First-principles data

## Mo (bcc) sigma-5 (310)[001] symmetric tilt boundary containing As, substitutional at the most compressed Mo site, one solute per 0.78 nm²
r²SCAN results
remark: this method missed its lab check
segregation energy from a substitutional site in bulk Mo (negative if bound): -0.08 eV

## Si_3≡Si• with added SH near the interface of Si2N2O on Si(001), 1.0 angstroms inside the silicon from interface 2
r²SCAN results
remark: one site in one model; the site was built around H, so may be tight; a lower structure may be missing; its depth differs with its charge; not checked against measurements
passivation reaction energy (negative if exothermic) exchanging atoms with orthorhombic S8 and H2 molecules (Fermi level at mid-gap of Si): -0.22 eV
passivation reaction energy (negative if exothermic) from H2S, releasing 1/2 H2 (Fermi level at mid-gap of Si): 0.06 eV

## aqueous [Fe(C6H9N3O2)(OH)(H2O)3]²⁺, octahedral, sextet, ligand bound by 1 carboxyl O and 1 ring N, protonated at amine N and ring N; ligand, in any protonation state: L-histidinate
B3LYP-D4/C-PCM with no outer waters results
O-H bond length of the most positive H: 0.972 Å
zero-point energy: 660.9 kJ/mol
coordination number of Fe: 6

## C on O's site with added H near the interface of amorphous Al2O3 on β-Ga2O3(-201), 3.4 Å into β-Ga2O3 from interface 1
HSE06 results
remark: one site in one model; includes a wider rearrangement of the stack; an unsure charge correction; not checked against measurements
binding energy (positive if bound) relative to a free H atom (charge +3 before and after): 3.12 eV

## P diffusing along the Ir(111)/TiN(111) CSL interface (N termination), 16:13 supercell match, relative rotation 13.9°, with the strain (0.8% and 0.8%) applied to TiN
PBEsol results
remark: the same calculation in r2SCAN missed its lab check; an idealized interface
activation energy including any defect formation (along [-101]): 1.55 eV
activation energy including any defect formation (along [1-21]): 1.55 eV
activation energy in the easiest direction minus the bulk's: -1.04 eV
activation energy in the easiest direction minus the bulk's, plus the segregation energy: -3.62 eV

## additional silver atom in the amorphous InGaZnO4 matrix, charge q = +1, average of all cells
DD-PBE0 on r2SCAN geometries results
remark: not checked against measurements; a learned potential made the glass
barrier to migrate 10 Å from its lowest site: 2.01 eV

## the reaction Ru(cymene)(chd)* → Ru(chd)* + cymene* on Ru(10-15) precovered with 5.9 CO per nm², 1.69 nm² cell, chd: 1,3-cyclohexadiene, cymene: p-cymene
optB88-vdW//rev-vdW-DF2 results
remark: the same calculation in rev-vdW-DF2 missed its lab check on clean surfaces' barriers; an adsorbate's ring lies on the surface, and has nearly left its metal; the barrier may be too high, as the path starts above the reactants' lowest state; only an estimate, as no saddle converged
activation barrier from the adsorbed reactant: 1.51 eV

## amorphous mixed oxide of indium, gallium and zinc in the atomic proportions 1:3:2, O atom (bonded to 2 Ga and 1 Zn; 3.81 Å from the defect) (the lower in coupling of 2 such) at an O vacancy with one H 3.8 Å away (charge -1; as H on metal; the missing O was bonded to 3 Ga; the metals nearest to the vacant site are Ga at 1.4 Å, In at 2.1 Å, Zn at 2.4 Å, Ga at 3.3 Å and Ga at 3.4 Å)
HSE06 on r2SCAN geometries results
remark: such values missed their lab check; a learned potential made the glass; metals trap two of the electrons, and in HSE06 such forms are almost never as stable as charge +1
quadrupole coupling C_Q of ¹⁷O: -6.40 MHz

## RuSi in Pm-3m, in tension along [210], other stresses relaxed
r²SCAN results
remark: not checked against measurements; in r2SCAN an instability sets in before the peak
engineering tensile strain at the peak stress: 20 %

## monoclinic ZrO2 in P21/c, Ti on Zr's site, charge -1, spin 1/2, about C1 symmetry, nucleus: Zr with 7 O at 2.08 to 2.27 Å, 3.45 Å from the atom with the most spin
PBEsol on HSE06 geometries results
remark: hardly checked against measurements for such a metal; the isotropic part is numerically unsure by about 3 MHz; the isotropic part lacks core polarization
isotropic ⁹¹Zr hyperfine coupling a: -5.23 MHz

## bare zinc-blende ZnS(110), C atom (bonded to H and 2 C) of intact adsorbed acetylacetone (enol), coverage 0.82 per nm²
r2SCAN+rVV10 results
bond length C-H: 1.08 Å
shortest bond length C-C: 1.38 Å
longest bond length C-C: 1.42 Å
height above the adsorbate-free surface's top heavy atom: 3.2 Å

## RhO(CH2CHCHCH2)* → RhO* + CH2CHCHCH2* on Rh(100)
optB88-vdW//rev-vdW-DF2 results
remark: this method puts whole depositions too far uphill
reaction energy (each species adsorbed separately): -0.05 eV

## CoSi2 in Fm-3m, randomly distributed C interstitials, 2.9 per 100 lattice sites, begun near sites of Co, with those atoms pushed between the sites instead, atoms at rest, averaged over directions
r2SCAN + Kubo-Greenwood on PBEsol geometries results
remark: not checked against measurements
residual resistivity: 91.4 μΩ cm
residual resistivity per defect concentration: 32 μΩ cm per % of sites

## an O vacancy near the interface of amorphous Al2O3 on monolayer MoS2, 3.7 Å into the amorphous Al2O3 from interface 1, at a site bonded to 3 Al
HISS results
remark: one site in one model; one charge is only metastable; not converged with the cell's size; the same calculation in HSE06 missed its lab check
transition level above valence band of monolayer MoS2 (+1/0): 2.82 eV

## BeSe in F-43m, tensile loading in the [111] direction, uniaxial stress state
PBEsol results
remark: not checked against measurements
engineering tensile strain at the peak stress: 15 %

## (111)-twinned MnP-type NiSi with Ni replaced by Ti at the twin boundary, areal solute density 0.88 atoms/nm²
LAK + Landauer transport results
remark: the same calculation in r2SCAN missed its lab check on pure metals' clean boundaries; may not be converged
specific resistance added to the clean boundary's: 0.17 fΩ m²
specific resistance: 1.80 fΩ m²
mean electron reflection probability: 52.2 %
Landauer conductance per area: 0.2900 ×10¹⁵ S/m²

## B on C's site with added H near the interface of SiO2 on the polar faces of 4H-SiC, 6.4 Å into the 4H-SiC from interface 1, the Si face, (0001), of 4H-SiC against SiO2
HSE06 results
remark: one site in one model; not checked against measurements
binding energy (positive if bound) relative to interstitial H 7.0 Å into the 4H-SiC (Fermi level at the VBM of 4H-SiC): 0.98 eV
binding energy (positive if bound) relative to interstitial H 7.0 Å into the 4H-SiC (Fermi level at mid-gap of 4H-SiC): 1.62 eV

## in-layer Ti interstitial in free-standing TiS3 monolayer
HSE06 results
remark: the same atoms are lower as another defect; the spin is unsure; may be a broken-symmetry spin state; such sites, shapes and spins missed their lab check
net spin moment (charge 0): 2 μB

## gas-phase Sc(CH3)2Br···Al(CH3)3 adduct formed prior to ligand exchange to Sc(CH3)3 and Al(CH3)2Br, singlet spin state
PW6B95-D3(BJ)//ωB97X-D3(BJ) results
remark: not checked against measurements
enthalpy at 298 K relative to the separated reactants: -174.3 kJ/mol

## amorphous mixed oxide of indium, gallium and zinc in the atomic proportions 2:3:1, O atom (bonded to 2 In and 1 Zn at 1.98 to 2.11 Å), non-defective cell, melt-quench realization 8
r2SCAN with semicore states results
remark: such values missed their lab check; a learned potential made the glass; the sign means little, as η is near 1
quadrupole coupling C_Q of ¹⁷O: 5.13 MHz

## gaseous ZnH(vinyl), name: hydrido(vinyl)zinc
binary-encounter-Bethe (BEB) theory on G0W0 levels//ωB97X-D3(BJ) results
remark: not checked against measurements
electron energy at the peak of the ionization cross section: 78 eV

## gas-phase ligand-exchange reaction SiH2(OCH3)2 + BH3 → SiH3OCH3 + BH2OCH3
transition-state theory with Eckart tunneling on ωB97M-V//ωB97X-D3(BJ) results
remark: not checked against measurements; overstated, as the saddle lies below the reactants
log10 of the rate constant in cm³ molecule⁻¹ s⁻¹ (100 °C, high-pressure limit): -13.0
log10 of the rate constant in cm³ molecule⁻¹ s⁻¹ (200 °C, high-pressure limit): -13.2
log10 of the rate constant in cm³ molecule⁻¹ s⁻¹ (300 °C, high-pressure limit): -13.3
log10 of the rate constant in cm³ molecule⁻¹ s⁻¹ (400 °C, high-pressure limit): -13.3

## amorphous mixed oxide of indium, gallium and zinc in the atomic proportions 3:1:1, O atom (of a hydroxyl; neighbours Zn at 1.91 Å (which has 5 O), In at 2.15 Å (6 O), In at 2.59 Å (6 O); H at 0.999 Å; 1.0 Å from the defect) at interstitial H (charge -1; as a hydroxyl; nearest metals Zn at 2.3 Å, In at 2.4 Å, In at 2.5 Å, In at 3.0 Å and In at 3.2 Å)
r²SCAN results
remark: not checked against measurements; a learned potential made the glass; it may ionize in a larger cell; metals trap two of the electrons, and in HSE06 such forms are almost never as stable as charge +1; without the cell's charged background, about 0.2 eV higher per unit of positive charge; with the core hole its sign may differ
initial-state O 1s binding-energy shift (relative to its element's mean in the defect-free film): 0.09 eV
initial-state O 1s binding-energy shift (relative to the same atom without the defect): -0.32 eV

## clean Sc2O3(111) slab with the bixbyite structure, ligand transfer O* + Hacac → O-H* + acac*, which hands acac to a top Sc atom (originally bonded to 5 O), surface area of 1.67 nm² per cell
rev-vdW-DF2//r2SCAN+rVV10 results
remark: not checked against measurements; a lower path may exist
activation barrier (from the adsorbed state): 0.16 eV
transition-state energy (relative to the separated reactants): -1.14 eV
reverse barrier: 0.71 eV
overall barrier (largest rise from any state to a later one): 0.16 eV

## interstitial H near the interface of amorphous La2O3 on amorphous HfO2, 3.8 Å into the amorphous HfO2 from interface 1, bonded to 1 O at charge +1, bonded to 2 Hf + 2 La at charge -1, Fermi level at the VBM of amorphous La2O3, against H2 molecules
r²SCAN results
remark: one site in one model; its depth differs with its charge; not checked against measurements
formation energy (charge +1): -1.63 eV
formation energy (charge -1): 3.03 eV

## a-Ga-Zn-O (cation ratio Ga:Zn = 1:1), Ga atom (bonded to 4 O at 1.80 to 1.95 Å), non-defective cell, melt-quench realization 8
LAK on r2SCAN geometries results
remark: such values missed their lab check; a learned potential made the glass
quadrupole coupling C_Q of ⁷¹Ga: -20.8 MHz

## Pca2₁ Hf0.5Zr0.5O2 with 3.12% Ba on cation sites, compensated by vacancies on 1.56% of O sites, (001) thin film, in-plane biaxial strain -3%, one Zr16Hf15BaO63 quasirandom supercell, homogeneous ferroelectric switching along the polar/spacer layer-exchange path
HSE06 on r2SCAN+rVV10 geometries results
remark: not checked against measurements
switching barrier: 77.1 meV per formula unit

## hexagonal La2O3 in P-3m1, F on O's site next to a vacancy of O, in its lowest form at each charge
HSE06 results
remark: the spin is unsure; not checked against measurements
transition level above valence band (-2/-3): 5.11 eV
pressure coefficient of the transition level's height above the valence band (-2/-3): 29 meV/GPa
pressure coefficient of the transition level's depth below the conduction band (-2/-3): -24 meV/GPa

## reactant complex of the gas-phase oxidative addition Ru(CH3)Cp(CO) + Cl2 → Ru(CH3)CpCl2(CO), singlet spin state
ωB97X-D3(BJ) results
entropy at 298 K and 1 bar relative to the separated reactants: -154.8 J/(mol K)
total Hirshfeld charge on the first reactant's atoms: 0.00 e

## a-Al2O3 between two TaN(001) contacts (4.8 extra O/nm²), added Si atom (bonded to 4 O at 1.62 to 1.72 Å; 2.9 Å into the amorphous Al2O3 from the electrode's outer plane) at Si on Al's site (2.9 Å into the amorphous Al2O3 from the electrode's outer plane) in a stack
LAK ΔSCF on r2SCAN geometries results
remark: atoms' shifts narrowly missed their lab check; one small model of the interface; the stack has a lower, rebuilt form; the oxide's binding energies are probably too high
core-level Si 2p binding energy (from the Fermi level, calibrated to one measured line): 103.68 eV

## α-cristobalite SiO2(101) with a single-silanol surface concentration of 4.9 × 10¹⁴ cm⁻², reaction O-Si(OEt)3* + H2O2 → O-Si(OEt)2(OOH)* + EtOH (co-reactant's ligand exchange; following O-H* + Si(OEt)4 → O-Si(OEt)3* + EtOH; the grafted Si is bonded to one O of the surface), in-plane supercell area of 1.63 nm²
HSE06-D3(BJ)//r2SCAN+rVV10 with a CCSD(T) cluster correction results
remark: r2SCAN+rVV10 missed its lab check on barriers; a lower path may exist
activation barrier (largest rise from a minimum to a saddle): 1.30 eV
transition-state energy (relative to the separated reactants): 0.67 eV
reverse barrier (largest rise from a minimum to a saddle): 1.02 eV
overall barrier (largest rise from any state to a later one, desorption included): 1.30 eV

## alpha-Al2O3 in R-3c, Hf on Al's site next to La on Al's site, charge +2, spin 1/2, about C1 symmetry, nucleus: O with 4 Al at 1.83 to 1.97 Å, 2.73 Å from the atom with the most spin
r2SCAN on HSE06 geometries results
remark: in a test radical the isotropic part was over 25% off the all-electron value
isotropic ¹⁷O hyperfine coupling a: -5.42 MHz
axial ¹⁷O hyperfine coupling b (A∥ = a + 2b): -5.72 MHz